Simulation summary

formula	space group	case	functional	result
MgTc(BO3)2	R-3	-	r2SCANh	formation energy -2.46 eV per atom
Al2LiN4V(1 1 0) slab	Pmn2_1	-	r²SCAN	ionization potential 5.50 eV
Co2Fe3Ir3	R-3m	-	r²SCAN	shear modulus 108 GPa; Young's modulus 282 GPa
AuBa2P	Fm-3m	temperature: 600, bands: hse06, carriers: electrons, doping: 19	phonons at Γ and the response to a field (r2SCAN+rVV10)	static permittivity, as AMSET was given it 31.5; polar phonon's effective energy 26 meV
Co2NiTe4	Fd-3m	-	r²SCAN	density 7.79 g/cm³; energy above competing phases 0 meV/atom; cohesive energy 3.48 eV/atom; states at Fermi level 0.32 per eV per atom
CuGeSiBAs4	I-4	-	HSE06	formation energy -0.03 eV per atom
SmBiTe	P4/nmm	-	r²SCAN	density 8.72 g/cm³; energy above competing phases -46 meV/atom; states at Fermi level 0.14 per eV per atom
PtSSi	R3	start: r²SCAN, carriers: electrons	G₀W₀@r2SCAN, with spin-orbit coupling where it matters, at 300 K	density-of-states mass of the electrons by G0W0 1.39 mₑ